{"compound": "a free-standing (010) film of 2 cation layers cut from non-polar orthorhombic (Pbcn) Hf0.5Zr0.5O2", "system": "indexed on a 4.9 × 5.7 × 5.2 Å cell, Hf and Zr in alternate planes, bare", "method": "one-shot HSE06 on r2SCAN+rVV10 orbitals and geometries", "remark": "not checked against measurements; it may have no barrier to the lower form; only metastable; the k-mesh can miss a band edge", "ionization potential (IP) at the face with the higher vacuum level [eV]": 6.13, "IE (lower-E_vac face) [eV]": 5.85, "depth of the conduction band minimum below the higher of the two surface vacuum levels [eV]": 1.49, "electron affinity Eea of the termination with the lower vacuum energy [eV]": 1.21, "calculated band gap Eg (counting any surface states) [eV]": 4.64}
{"compound": "unsupported 5-cation-layer ZrO2 (-111) slab cleaved from the monoclinic P21/c phase", "system": "with 4 H2O taken up on each face per 44 Å² cell", "method": "r2SCAN+rVV10", "remark": "not checked against measurements; some molecules are loosely bound and turn easily; sensitive to the arrangement of H; the k-mesh can miss a band edge", "ionization energy averaged over both surfaces [eV]": 5.58, "electron affinity averaged over both surfaces [eV]": 1.34, "calculated band gap Eg (counting any surface states) [eV]": 4.24}
{"compound": "I41/amd TiO2 (anatase) as a freestanding (101) slab 4 cation layers thick", "system": "2×1 cell, with 1 × (O replaced by 2 F) on each face per 39 Å² cell", "method": "r2SCAN+rVV10", "remark": "the same calculation in HSE06 missed its lab check; the k-mesh can miss a band edge", "ionization energy from the bulk VBM averaged over both surfaces [eV]": 8.78}
{"compound": "a free-standing (100) film of 6 cation layers cut from monoclinic (P21/c) HfO2", "system": "with 2 × (O replaced by 2 F) on each face per 27 Å² cell", "method": "r2SCAN+rVV10", "remark": "the same calculation in HSE06 missed its lab check; the k-mesh can miss a band edge", "ionization energy from the bulk VBM averaged over both surfaces [eV]": 7.55}
{"compound": "unsupported orthorhombic GeO2(110) film (α-PbO2 type, Pbcn, 5 cation layers)", "system": "indexed on a 4.3 × 5.3 × 4.8 Å cell, bare", "method": "one-shot HSE06 on r2SCAN+rVV10 orbitals and geometries", "remark": "this method missed its lab check; the k-mesh can miss a band edge", "ionization energy from the bulk VBM averaged over both surfaces [eV]": 9.18}